r2SCAN meta-GGA gives a (21-31)-oriented surface of ZnZr₆Sb₂ [P-62m, #189] a surface energy γ of 1.8 J/m2.

r2SCAN meta-GGA gives Ti₆Hf₂N₇ [Fm-3m, #225] a density of 7.60 g/cm³, an energy relative to competing phases of 39 meV/atom, a cohesive energy of 6.79 eV/atom and a DOS(EF) of 0.57 per eV per atom.

r2SCAN meta-GGA predicts that Hf₅N₂ [C2/c, #15] has a ΔHf of -1.2 eV/atom.

r2SCAN meta-GGA predicts that NiCo₄MnMgYb₂ [Imma, #74] has a bulk modulus B0 of 103 GPa.

r2SCAN meta-GGA predicts that Sn₂RhMg [Cmcm, #63] has a density of 7.44 g/cm³, an energy relative to competing phases of -4 meV/atom, a cohesive energy of 3.82 eV/atom and a DOS(EF) of 0.32 per eV per atom.

r2SCAN+rVV10 gives BaRh2Se4 [Pmmn] a bulk modulus B0 of 62 GPa.

r2SCAN+rVV10 gives a (11-2)-oriented surface of Sr₄GeTe₂ [Cc, #9] (remark: may be polar) a surface energy γ of 0.7 J/m2.

r2SCAN meta-GGA gives CuLi₂SbS₄ [I-42m, #121] a density of 3.30 g/cm³, an energy relative to competing phases of 21 meV/atom and a cohesive energy of 3.43 eV/atom.